First-principles data

cubic RuPdAs (ruthenium palladium arsenide) (F-43m) by r²SCAN -> electronic density of states at the Fermi level N(EF) 0.43 per eV per atom
cubic Ti2MoAl intermetallic (Fm-3m) by r²SCAN -> optical dielectric constant (real part, 633 nm) 1.7, absorptive part ε2 of the complex permittivity for 633 nm light 23
monoclinic TlMgMnCl5 (thallium magnesium manganese chloride) (C2/c) by r2SCAN+U+rVV10 -> manganese electric field gradient (Vzz) -1.96 ×10²¹ V/m², asymmetry parameter of the electric field gradient at Mn 0.88, unsigned quadrupole coupling constant (QCC) of Mn 15.6 MHz, highest zero-field quadrupole resonance frequency of the Mn nuclei 4.21 MHz
orthorhombic CaCuPuSe3 (calcium copper plutonium selenide) (Cmcm) by r²SCAN -> centroid of the occupied Se 4p PDOS (E_VBM = 0) -3.31 eV
tetragonal MnPd5S (manganese palladium sulfide) (P4/mmm) by r²SCAN -> mean Bader charge on manganese atoms 0.98 e, mean Bader charge on palladium atoms -0.12 e, mean Bader charge on sulfur atoms -0.38 e
monoclinic Na3TbMo2O6 (sodium terbium molybdenum oxide) (C2/m) by r2SCAN+U -> average volume per atom 12.4 Å³ per atom
orthorhombic SrPdO2 (strontium palladium oxide) (Cmcm) by r²SCAN (remark: elastically unstable) -> volumetric mass density 5.93 g/cc
tetragonal CaPd2Ge2 (calcium palladium germanide) (P4/nmm) by r²SCAN -> CIELAB lightness 86, a* -3, b* value 16, chroma in the CIE L*a*b* colour space 16
rhombohedral KTl2HoCl6 (potassium thallium holmium chloride) (R-3) by r2SCAN+rVV10 -> potassium electric field gradient (Vzz) 1.69 ×10²¹ V/m², asymmetry parameter of the electric field gradient at K 0.00, unsigned quadrupole coupling constant (QCC) of K 2.47 MHz, highest zero-field quadrupole resonance frequency of the K nuclei 1.23 MHz, thallium electric field gradient (Vzz) 4.18 ×10²¹ V/m², asymmetry parameter of the electric field gradient at Tl 0.00
monoclinic La8PtZn2 intermetallic (C2/m) by r²SCAN -> plasma energy ħω_p 2.21 eV, Fermi-surface rms average of vF 2.45 ×10⁵ m/s, ρλ 26.7 ×10⁻¹⁶ Ω m², minimum plasma frequency 1.97 eV, largest principal value of ωp 2.52 eV, product of bulk resistivity and mean free path (ρ0λ) along the optimal axis 20.5 ×10⁻¹⁶ Ω m²
monoclinic K3AlO3 (potassium aluminum oxide) (C2/m) by r²SCAN -> Pugh ratio (K/G) 2.64, compressional wave velocity 5.10 km/s, transverse sound velocity 2.56 km/s, average sound speed v_avg 2.87 km/s, T_Debye 331 K, κ_min 0.85 W/(m K)
Tm2YIn3Te6 (C2/m) by r2SCAN+rVV10 -> E_form -1.12 eV atom⁻¹
monoclinic K2DyBiS4 (potassium dysprosium bismuth sulfide) (P2/m) by r2SCAN+rVV10 shifted to the HSE06 gap (remark: 4f levels left out) -> energy at which direct absorption first reaches 1 per micrometre 3.14 eV, calculated optical absorption onset relative to Eg 0.29 eV, energy at which direct absorption first reaches 10 per micrometre 3.72 eV, direct absorption coefficient at 589 nm 0.00 per μm, ideal solar cell efficiency for a 0.5 μm thick absorber with direct absorption only 3.2 %
K2PbUBr8 (P2/m) by r2SCAN+U shifted to the HSE06 gap -> refractive index n at 35° from [100] (λ = 589 nm) 1.75, RI at 589 nm (along b) 1.85, principal refractive index at 589 nm (axis inclined 37° to c) 1.86
tetragonal BaRhSnGe2 (barium rhodium tin germanide) (I4mm) by r²SCAN -> B0 80 GPa
rhombohedral Cu4SbP10 (R3m) by r²SCAN -> copper 3d density of states at the Fermi energy per eV per copper atom 0.068, antimony 5s density of states at the Fermi energy per eV per antimony atom 0.064, antimony 5p density of states at the Fermi energy per eV per antimony atom 0.95, phosphorus 3p density of states at the Fermi energy per eV per phosphorus atom 0.11